formula  space group  system  method  result
Ru2Si  Pnma  -  r²SCAN  shear modulus μ 111 GPa; Young's modulus E 294 GPa
CaGa2Al2Ti5N10  P3m1  spin-orbit: if heavy  r²SCAN with the coupling to phonons  r2SCAN electronic specific heat coefficient γ, including any spin-orbit correction 24.78 mJ/(mol K²)
FeIr5(131) surface  Cmmm  -  r²SCAN  workfunction 5.34 eV
TlLaO3  P63cm  -  r²SCAN  ρ 7.84 g/cm3; decomposition energy ΔEd (compound minus competing phases) -34 meV/atom; cohesive energy of the solid 5.17 eV per atom
ScTiO2(BO3)  Cc  -  r²SCAN  formation energy per atom -3.26 eV per atom
pyrochlore Lu2Ti2O7  Fd-3m  -  HSE  cell volume per atom 11.3 Å3/atom
Cs3As4P3  R3  -  r²SCAN+rVV10  ρ 3.53 g/cm3; decomposition energy ΔEd (compound minus competing phases) 98 meV/atom; cohesive energy of the solid 2.94 eV per atom
Zr2TiCl6  P63/m  temperature: 300, grain: 20  Boltzmann equation in r²SCAN+U+rVV10  mean phonon Γ/ω at room temperature (r2SCAN+U BTE) 0.66 %; wave-like tunneling fraction of the lattice thermal conductivity at room temperature from the Boltzmann transport equation with r2SCAN+U 0.96 %
RuN3F2  P-1  -  r²SCAN  r2SCAN high-frequency relative permittivity 3.36
CdZn2MoN4  Pmn21  -  r²SCAN  magnetic moment per atom 0.00 μ_B/atom
MgGa2GeN4  Pmn21  -  r²SCAN  ρ 5.26 g/cm3; decomposition energy ΔEd (compound minus competing phases) 4 meV/atom; cohesive energy of the solid 4.49 eV per atom
K2LiAlH6  Fm-3m  -  r²SCAN+rVV10  cell volume per atom 11.6 Å3/atom
La3YSi8  P-4m2  -  r²SCAN  shear modulus μ 38 GPa; Young's modulus E 98 GPa
ZnSn2O5  Pmn21  temperature: 300  r²SCAN  c-axis κ_lat at room temperature from first-principles Boltzmann transport (r²SCAN) 14.74 W/m·K
Li6CaBiSb2  Immm  no spin  r²SCAN  B0 30 GPa
LaTiTaO6  P312  -  r²SCANh  theoretical direct band gap 5.03 eV; bandgap calculated with spin–orbit coupling (SOC) 4.86 eV; ρ 6.36 g/cm3; decomposition energy ΔEd (compound minus competing phases) 19 meV/atom